Calculated properties

1. triclinic C6H14F2N2O10Sn2 (P-1, triclinic), at 2 GPa: r²SCAN+rVV10 longest distance from O to its first shell of neighbours 1.272 Å, change in volume -6.473 %
2. triclinic Nb2O5 (P-1, triclinic), at 4 GPa: HSE06+D3 longest distance from O to its first shell of neighbours 2.082 Å, change in volume -8.717 %
3. monoclinic KOsOCl4 (C2/m, monoclinic), +1.6% uniaxial strain along [010]: r²SCAN+D3(BJ) longest distance from O to its first shell of neighbours 1.883 Å, mean transverse strain -0.521 %
4. monoclinic C15H7Cl2N4O2 (P2_1/c, monoclinic), at 1 GPa: r²SCAN+D3(BJ) longest distance from O to its first shell of neighbours 1.236 Å, change in volume -5.048 %
5. triclinic Ti9O17 (P-1, triclinic): r2SCAN longest distance from O to its first shell of neighbours 2.169 Å
6. orthorhombic Hf2TiSiO8 (Cmm2, orthorhombic): PBEsol longest distance from O to its first shell of neighbours 2.072 Å
7. monoclinic Bi2RuTiO6 (C2/m, monoclinic), at 8 GPa: r2SCAN longest distance from O to its first shell of neighbours 1.988 Å, change in volume -5.348 %
8. Y2Si2O7 (P21/m), +2% biaxial strain in the (001) plane: r2SCAN longest distance from O to its first shell of neighbours 1.679 Å, strain normal to the (001) plane -1.312 %
9. orthorhombic BaSrZr2O6 (Imm2, orthorhombic): r2SCAN longest distance from O to its first shell of neighbours 2.111 Å
10. triclinic C6H4F8N2O6 (P-1, triclinic), +0.8% biaxial strain in the (100) plane: HSE06+D3 longest distance from O to its first shell of neighbours 1.424 Å, strain normal to the (100) plane -0.175 %
11. alpha-Ga4GeO8, -3% uniaxial strain along [010]: r2SCAN longest distance from O to its first shell of neighbours 2.128 Å, mean transverse strain 1.030 %
12. orthorhombic LaTaN2O (Fmmm, orthorhombic): HSE06 longest distance from O to its first shell of neighbours 2.032 Å